Calculated properties

amorphous form of InGaZnO₄, O atom (bonded to 1 In, 1 Ga and 1 Zn; 3.65 Å from the defect) at an O vacancy (charge 0; the missing O was bonded to 2 In and 2 Zn; nearest metals In at 1.4 Å, Zn at 1.8 Å, In at 2.4 Å, Zn at 2.8 Å and In at 3.8 Å)
functional: HSE06 on r2SCAN geometries
remark: such values missed their lab check; a learned potential made the glass
NQCC C_Q for ¹⁷O: 5.34 MHz